Crystal, System, Functional, Remark, Stable charge across the gap of Si [e]
interface between SiO2 and Si(001) in model 3, "Si dangling bond (backed by three Si, a centre of the Pb family) with added CH3 near the interface, 0.9 Å deep in Si, measured from interface 1", r²SCAN, one site in one model; shallow levels aren't counted; a lower structure may be missing; its depth differs with its charge, 0.00
O vacancy with added NH near the interface of HfO2/SiO2 on Si(001), 0.1 Å deep in a-SiO2 from interface 1 (top (001) surface of Si), HISS, one site in one model; shallow levels aren't counted, 0.00
interstitial H near the interface of Si3N4 on Si(111), "0.6 Å into the amorphous Si3N4 from interface 1, bonded to 1 N at charge +1, bonded to 1 Si at charge -1", r²SCAN, one site in one model; shallow levels aren't counted; its depth differs with its charge, 1
"N_2O≡Si• dangling bond with added Br, near the Si4O5N2/Si(001) interface", "depth in a-Si4O5N2 = 1.9 Å, relative to interface 1", r²SCAN, one site in one model; shallow levels aren't counted; a lower structure may be missing, 0.00